First-principles data

Compound, Space group, Theory, Remark, Heat of formation [eV atom⁻¹]
Sc6Si2C, Fm-3m, HSE06 hybrid DFT, doubtful: it includes the strain energy of another functional's geometry, -0.58
Ti3Ta3Ge4, Amm2, AM05, doubtful: it includes the strain energy of another functional's geometry, -0.62
Cd2Ir2Al3Sn, Cm, vdW-DF-C09, doubtful: it includes the strain energy of another functional's geometry, -0.33
Ga4NP2Sb, P3m1, BLYP, doubtful: it includes the strain energy of another functional's geometry, -0.09